compound, functional, log10 of the forward rate constant in s⁻¹ (200 °C), log10 of the forward rate constant in s⁻¹ (300 °C), log10 of the forward rate constant in s⁻¹ (400 °C), "log10 of the backward rate constant in s⁻¹ (300 °C, per site at unit coverages)"
CHNH* → CNH* + H* step on the Si-terminated IrSi(011) slab (axes b < a < c), harmonic transition-state theory on RPBE//rev-vdW-DF2, 1.8, 3.8, 5.2, 7.0